First-principles data

* NiPtCuAl<sub>3</sub> (Pmm2), under 2.5 GPa: r2SCAN maximum first-shell Al–neighbour separation r<sub>max</sub> 2.954 angstrom, ΔV/V -1.918 %
* MnAl<sub>2</sub>Ge (Cmcm), biaxial ε<sub>∥</sub> = +3%, (010) plane: PBEsol maximum first-shell Al–neighbour separation r<sub>max</sub> 2.819 angstrom, out-of-plane strain normal to (010) -5.706 %
* In<sub>2</sub>Al<sub>3</sub>PAs<sub>4</sub> (Imm2), biaxial ε<sub>∥</sub> = +3%, (001) plane: PBEsol maximum first-shell Al–neighbour separation r<sub>max</sub> 2.503 angstrom, out-of-plane strain normal to (001) -3.382 %
* NiCuAl<sub>2</sub> (Imm2), biaxial ε<sub>∥</sub> = +3%, (001) plane: r2SCAN maximum first-shell Al–neighbour separation r<sub>max</sub> 2.828 angstrom, out-of-plane strain normal to (001) -2.593 %
* Ag<sub>2</sub>Cu<sub>3</sub>Al<sub>5</sub> (Cm), biaxial ε<sub>∥</sub> = -1.6%, (100) plane: r2SCAN maximum first-shell Al–neighbour separation r<sub>max</sub> 3.254 angstrom, out-of-plane strain normal to (100) 1.189 %
* Ti<sub>2</sub>CuAl (Pmmm), biaxial ε<sub>∥</sub> = -1.5%, (001) plane: r2SCAN maximum first-shell Al–neighbour separation r<sub>max</sub> 2.843 angstrom, out-of-plane strain normal to (001) 1.386 %
* Pt<sub>2</sub>Al (Pnma): r2SCAN maximum first-shell Al–neighbour separation r<sub>max</sub> 2.905 angstrom
* Al3B4P5As2 (Imm2), +0.75% biaxial strain in the (010) plane: r2SCAN maximum first-shell Al–neighbour separation r<sub>max</sub> 2.389 angstrom, out-of-plane strain normal to (010) -0.304 %
* Al<sub>4</sub>InP<sub>2</sub>Sb<sub>3</sub> (Imm2), +0.75% uniaxial deformation along [001]: HSE06 maximum first-shell Al–neighbour separation r<sub>max</sub> 2.676 angstrom, mean strain normal to the load axis -0.239 %
* InAl<sub>5</sub>As<sub>5</sub>Sb (Cm), -0.8% uniaxial deformation along [010]: HSE06 maximum first-shell Al–neighbour separation r<sub>max</sub> 2.647 angstrom, mean strain normal to the load axis 0.195 %
* La2Cu2AlGa5 (Amm2): r2SCAN maximum first-shell Al–neighbour separation r<sub>max</sub> 2.664 angstrom
* MnGaAl<sub>3</sub> (Imma): PBEsol maximum first-shell Al–neighbour separation r<sub>max</sub> 3.107 angstrom
* WAlO<sub>4</sub> (Cmmm), +1.5% uniaxial deformation along [010]: r2SCAN maximum first-shell Al–neighbour separation r<sub>max</sub> 1.930 angstrom, mean strain normal to the load axis -0.296 %
* TiZn<sub>2</sub>Al<sub>5</sub> (C2/m), biaxial ε<sub>∥</sub> = +2%, (010) plane: r2SCAN maximum first-shell Al–neighbour separation r<sub>max</sub> 3.143 angstrom, out-of-plane strain normal to (010) -1.162 %
* Cu2InAlS2Se2 (P1): HSE06 maximum first-shell Al–neighbour separation r<sub>max</sub> 2.401 angstrom
* In<sub>3</sub>Al<sub>2</sub>P<sub>2</sub>N<sub>2</sub>As (Pm), +2% uniaxial deformation along [001]: r2SCAN maximum first-shell Al–neighbour separation r<sub>max</sub> 2.486 angstrom, mean strain normal to the load axis -0.494 %
* Ga<sub>2</sub>AlP<sub>3</sub> (Cm), biaxial ε<sub>∥</sub> = +1%, (010) plane: r2SCAN maximum first-shell Al–neighbour separation r<sub>max</sub> 2.394 angstrom, out-of-plane strain normal to (010) -0.524 %
* TaNb<sub>2</sub>Ni<sub>2</sub>Al<sub>7</sub> (Cm), +3% uniaxial deformation along [010]: r2SCAN maximum first-shell Al–neighbour separation r<sub>max</sub> 3.021 angstrom, mean strain normal to the load axis -0.649 %
* In<sub>3</sub>AlSbP<sub>2</sub>As (Ima2), biaxial ε<sub>∥</sub> = +2%, (001) plane: HSE06 maximum first-shell Al–neighbour separation r<sub>max</sub> 2.648 angstrom, out-of-plane strain normal to (001) -2.107 %
* Zr<sub>2</sub>Al<sub>3</sub> (Fdd2), biaxial ε<sub>∥</sub> = -2%, (001) plane: r2SCAN maximum first-shell Al–neighbour separation r<sub>max</sub> 3.372 angstrom, out-of-plane strain normal to (001) 1.216 %
* Al<sub>2</sub>SSe<sub>2</sub> (Cc), +1% uniaxial deformation along [001]: HSE06 maximum first-shell Al–neighbour separation r<sub>max</sub> 2.443 angstrom, mean strain normal to the load axis -0.227 %
* AlBiS (Cmc2<sub>1</sub>), biaxial ε<sub>∥</sub> = -1%, (001) plane: r2SCAN maximum first-shell Al–neighbour separation r<sub>max</sub> 2.358 angstrom, out-of-plane strain normal to (001) 0.433 %
* Cr<sub>6</sub>Al<sub>2</sub>GaB<sub>6</sub> (C2/m), biaxial ε<sub>∥</sub> = +1%, (100) plane: r2SCAN maximum first-shell Al–neighbour separation r<sub>max</sub> 2.272 angstrom, out-of-plane strain normal to (100) -0.416 %
* C<sub>8</sub>H<sub>26</sub>Al<sub>2</sub>N<sub>4</sub> (P-1), under 6 GPa: r²SCAN+D3(BJ) maximum first-shell Al–neighbour separation r<sub>max</sub> 1.566 angstrom, ΔV/V -21.71 %